Compound; Symmetry; Theory; B_0 [GPa]
Cu5V2O10; P-1; r²SCAN+U; 84
NbMo2O6; P42/mnm; r2SCAN; 225
SrGeTeO6; P312; r2SCAN; 112
La5Ti2O12; C2/m; r2SCAN; 136